DFT results

1. TaNbW2Mo2 (Amm2, orthorhombic): GGA-PBE density of states N(E) averaged over approximately EF ± 0.2 eV 0.481 states/eV per atom
2. TaSi3C4(11-20) slab (P3m1, trigonal), thickness t = 4.7 Å: r²SCAN density of states N(E) averaged over approximately EF ± 0.2 eV 0.111 states/eV per atom
3. CaAg(0 0 1) slab (Cmcm, orthorhombic), thickness t = 11.7 Å: WC density of states N(E) averaged over approximately EF ± 0.2 eV 0.686 states/eV per atom
4. B4N2PAs(11-20) slab (P3m1, trigonal), thickness t = 4.4 Å: DFT-LDA density of states N(E) averaged over approximately EF ± 0.2 eV 0.111 states/eV per atom
5. B19 MoIr (Pmma), (100) surface, 6.7 Å film: r2SCAN+rVV10 density of states N(E) averaged over approximately EF ± 0.2 eV 1.098 states/eV per atom
6. C54 TiSi2(0 0 1) slab (Fddd, orthorhombic), thickness t = 8.5 Å: GGA-PBEsol density of states N(E) averaged over approximately EF ± 0.2 eV 0.771 states/eV per atom
7. FeB-type TiSi (Pnma), (001) surface, 10.0 Å film: GGA-PBE density of states N(E) averaged over approximately EF ± 0.2 eV 0.874 states/eV per atom
8. Hf6Al2CN(1 1 0) slab (C2/m, monoclinic), thickness t = 6.3 Å: revPBE density of states N(E) averaged over approximately EF ± 0.2 eV 0.886 states/eV per atom
9. CoCuSn2(10-10) slab (P-3m1, trigonal), thickness t = 6.9 Å: GGA-PBEsol density of states N(E) averaged over approximately EF ± 0.2 eV 0.662 states/eV per atom
10. TiIrSi2 (P21/m, monoclinic): GGA-PBEsol density of states N(E) averaged over approximately EF ± 0.2 eV 0.540 states/eV per atom
11. TaTiS2Se2 (C2/m, monoclinic), 2D form, layer number N = 1: DFT-LDA density of states N(E) averaged over approximately EF ± 0.2 eV 0.475 states/eV per atom
12. TiAu, (110)-oriented slab, ca. 7 Å thick: GGA-PBEsol density of states N(E) averaged over approximately EF ± 0.2 eV 1.079 states/eV per atom, spin polarisation of the electronic states near the Fermi level 25.66 %, largest local spin magnetic moment μ_spin 0.694 μ_B
13. AuCu4Al5(0 1 0) slab (Cm, monoclinic), thickness t = 8.2 Å: BLYP (remark: doubtful) density of states N(E) averaged over approximately EF ± 0.2 eV 0.383 states/eV per atom
14. Ru (Fm-3m, cubic): MS2 density of states N(E) averaged over approximately EF ± 0.2 eV 1.030 states/eV per atom, ⟨vF⟩ 6.995 10⁵ m/s
15. alpha-Ti(0001) slab, thickness t = 9.2 Å: PW91 density of states N(E) averaged over approximately EF ± 0.2 eV 1.666 states/eV per atom
16. WGe2 (I4/mmm): DFT-LDA density of states N(E) averaged over approximately EF ± 0.2 eV 0.282 states/eV per atom, ⟨vF⟩ 4.634 10⁵ m/s
17. ZrGeSb (P4/nmm, tetragonal): GGA-PBEsol density of states N(E) averaged over approximately EF ± 0.2 eV 0.346 states/eV per atom
18. FeCoO4 (P2/m), sheet, 2 layers: optB88-vdW density of states N(E) averaged over approximately EF ± 0.2 eV 0.643 states/eV per atom, spin polarisation of the electronic states near the Fermi level -78.68 %, largest local spin magnetic moment μ_spin 2.039 μ_B
19. orthorhombic NiSi(1 0 0) slab (Pnma, orthorhombic), thickness t = 7.8 Å: GGA-PBE density of states N(E) averaged over approximately EF ± 0.2 eV 0.557 states/eV per atom
20. SnGe (Pmm2, orthorhombic): SCAN density of states N(E) averaged over approximately EF ± 0.2 eV 0.089 states/eV per atom
21. Ni2AsI, (11-20) film, about 8 Å thick (on the ordered crystal's own axes): DFT-LDA density of states N(E) averaged over approximately EF ± 0.2 eV 0.626 states/eV per atom
22. θ-TaN(11-20) slab (P-6m2, hexagonal), thickness t = 5.9 Å: GGA-PBE density of states N(E) averaged over approximately EF ± 0.2 eV 0.552 states/eV per atom
23. body-centered cubic K(1 1 0) slab, thickness t = 11.1 Å: r²SCAN density of states N(E) averaged over approximately EF ± 0.2 eV 0.765 states/eV per atom
24. fcc Ca (Fm-3m), (110) surface, 13.5 Å film: WC density of states N(E) averaged over approximately EF ± 0.2 eV 1.393 states/eV per atom